## W₂MoVTe₈ (space group P3m1)
r2SCAN+rVV10 results
lattice constant a: 3.560 Å
lattice constant c: 28.33 Å
density: 8.198 g/cm³
mean distance to the nearest neighbour: 2.721 Å

## Sc₂IrAgAl₄ (space group Amm2), -1% biaxial strain in the (010) plane
DFT-r2SCAN results
lattice constant a: 6.736 Å
lattice constant b: 4.230 Å
lattice constant c: 9.723 Å
density: 5.969 g/cm³
mean distance to the nearest neighbour: 2.590 Å
shortest distance from Sc to its first shell of neighbours: 2.722 Å

## ordered Ba₀.₂₅Sr₀.₇₅Se₀.₂₅Te₀.₇₅ (space group Amm2), -1% biaxial strain in the (010) plane
DFT-HSE06 results
lattice constant a: 4.667 Å
lattice constant b: 13.45 Å
lattice constant c: 9.351 Å
density: 4.878 g/cm³
mean distance to the nearest neighbour: 3.271 Å
shortest distance from Ba to its first shell of neighbours: 3.286 Å

## ordered Hf₀.₈Ti₀.₂S₀.₈Se₁.₂ (space group P3m1)
rev-vdW-DF2 results
lattice constant a: 3.646 Å
lattice constant c: 30.05 Å
density: 6.546 g/cm³
mean distance to the nearest neighbour: 2.590 Å